Calculated properties

Calculations on Co replacing Si at the coincidence heterointerface of CoSi(001) in the B20 structure and the Ti-terminated (111) face of TiN (one antisite atom per 1.15 nm², matched at 6:15 surface cells, rotated by 0°, TiN strained by 1.5% and -2.4%) with RPBE (remark: not checked against measurements; an idealized interface, with no sites tried inside the TiN; the interface was relaxed in a higher electronic state) yield an E<sub>seg</sub> at the most stable segregation site, relative to a substitutional site in bulk CoSi (negative if bound) of -0.78 eV.

With r2SCAN, we obtain for Co substituting for Si at the coincidence interface of B20 CoSi(001) with O-terminated α-quartz SiO2(0001) (substituting for Si 1.2 Å from the interface plane, one antisite atom per 1.54 nm², matched at 8:7 surface cells, rotated by 0°, SiO2 strained by 2.9% and 1.8%) (remark: not checked against measurements; an idealized interface, with no sites tried inside the SiO2; the partner has distorted; the host has moments that may be an artifact; the interface was relaxed in a higher electronic state) an impurity segregation energy with respect to a substitutional lattice site in bulk CoSi (negative if bound) of -0.95 eV.